Q: What does DFT (LDA) give for CsCl-type cesium hydride in No. 221 (sheared by +2.25% between the [110] and [001] axes) (remark: doubtful)?
A: The harmonic mean of the directional hole effective masses is 0.349 m_0.

Q: What does DFT (r2SCAN) give for LaYO3 in P3m1 (+1.5% biaxial strain in the (10-10) plane) (remark: doubtful)?
A: The harmonic mean of the directional hole effective masses is 1.218 m_0.

Task: estimate the vdW-DF-C09 result for Br5IPbSnTl2 in No. 47.
Answer: harmonic mean of the directional hole effective masses 0.065 m_0

Task: estimate the DFT-PBE result for ordered In0.5Al1.5O3 in No. 146 ((10-10) in-plane biaxial strain of +1.5%) (remark: doubtful).
Answer: harmonic mean of the directional hole effective masses 1.716 m_0

Task: estimate the AM05 result for InLiSeTe in No. 24.
Answer: harmonic mean of the directional hole effective masses 0.392 m_0

Q: What does PBE+D3 give for Al3AsSb2 in No. 156?
A: The harmonic mean of the directional hole effective masses is 0.186 m_0.

Q: What does rSCAN give for fluorite TiO2 in Fm-3m?
A: The harmonic mean of the directional hole effective masses is 0.572 m_0.
In the lab, TiO2 (anatase, I41/amd) shows a hole mass of 0.8 m_e (298 K).

Q: What does DFT-PBE give for BiIn3O6 in No. 146 ((11-20) in-plane biaxial strain of +1.2%) (remark: doubtful)?
A: The harmonic mean of the directional hole effective masses is 2.523 m_0.

Task: estimate the rev-vdW-DF2 result for β-Pb3P2O8 in R-3m (+3% biaxial strain in the (11-20) plane) (remark: doubtful).
Answer: harmonic mean of the directional hole effective masses 1.727 m_0

Q: What does DFT-PBE give for BaHfO6PbZr in No. 47 (remark: doubtful)?
A: The harmonic mean of the directional hole effective masses is 1.652 m_0.

Q: What does DFT-PBEsol give for Hf2MgO6Zn in No. 146 (remark: doubtful)?
A: The harmonic mean of the directional hole effective masses is 2.198 m_0.

Q: What does r2SCAN+rVV10 give for Sc4InN5 in Immm?
A: The harmonic mean of the directional hole effective masses is 0.487 m_0.

Q: What does revPBE give for ClCsI2Sn in No. 47?
A: The harmonic mean of the directional hole effective masses is 0.459 m_0.

Task: estimate the revPBE+D3(BJ) result for ordered Ge0.5Si0.5O2 in No. 65.
Answer: harmonic mean of the directional hole effective masses 1.312 m_0

Q: What does DFT (r2SCAN) give for MgZnSe2 in P3m1?
A: The harmonic mean of the directional hole effective masses is 0.411 m_0.

Q: What does DFT (r2SCAN) give for rock salt lithium chloride ((110) in-plane biaxial strain of +3%) (remark: doubtful)?
A: The harmonic mean of the directional hole effective masses is 1.171 m_0.

Task: estimate the SCAN result for paraelectric LiNbO3 in R-3c (remark: doubtful).
Answer: harmonic mean of the directional hole effective masses 0.809 m_0

Q: What does DFT-PBEsol give for T2-phase sodium niobate (remark: doubtful)?
A: The harmonic mean of the directional hole effective masses is 1.610 m_0.

Task: estimate the DFT (r2SCAN) result for Ba4Hf3ZrS12 in P-1 (-1% uniaxial strain along [001]) (remark: doubtful).
Answer: harmonic mean of the directional hole effective masses 0.432 m_0

Task: estimate the DFT-PBE result for Hf2Pt2S7Se in No. 8.
Answer: harmonic mean of the directional hole effective masses 1.144 m_0

Q: What does PBE+D3 give for anatase-type tin dioxide in No. 141 (remark: doubtful)?
A: The harmonic mean of the directional hole effective masses is 3.202 m_0.

Q: What does DFT (r2SCAN) give for calcium cyanamide in No. 166 ((0001) in-plane biaxial strain of +0.5%)?
A: The harmonic mean of the directional hole effective masses is 0.875 m_0, the ΔE vs. the undeformed cell is 0.259 meV atom⁻¹ and the avg. in-plane stress (+ = tension) is 0.548 GPa.

Q: What does revPBE give for scandium niobate in No. 115?
A: The harmonic mean of the directional hole effective masses is 1.283 m_0.

Task: estimate the r2SCAN+rVV10 result for pyrochlore lutetium hafnate in No. 227 (remark: doubtful).
Answer: harmonic mean of the directional hole effective masses 0.780 m_0

Task: estimate the DFT-PBE result for AuInO3 in C2/c (-1% biaxial strain in the (010) plane) (remark: doubtful).
Answer: harmonic mean of the directional hole effective masses 1.790 m_0

Q: What does DFT-PBE give for Sc3GaN4 in C2/m?
A: The harmonic mean of the directional hole effective masses is 0.465 m_0.

Q: What does PBEsol+SOC give for a sheet of WSe2?
A: The harmonic mean of the directional hole effective masses is 0.342 m_0.

Q: What does DFT (r2SCAN) give for rhombohedral germanium telluride?
A: The harmonic mean of the directional hole effective masses is 0.213 m_0.
In the lab, it shows a hole mass of 0.3 m_e (2e+20 carriers per cm³, density-of-states).

Task: estimate the DFT (r2SCAN) result for SSe2Te2Zn5 in No. 44.
Answer: harmonic mean of the directional hole effective masses 0.277 m_0

Q: What does PBE+D3 give for rock-salt SrS in Fm-3m (at 6 GPa)?
A: The harmonic mean of the directional hole effective masses is 0.480 m_0.

Task: estimate the DFT-PBEsol result for Al2S3 in Cc (-4.5% biaxial strain in the (001) plane) (remark: doubtful).
Answer: harmonic mean of the directional hole effective masses 0.942 m_0

Task: estimate the DFT (r2SCAN) result for rock-salt BaS in Fm-3m.
Answer: harmonic mean of the directional hole effective masses 0.600 m_0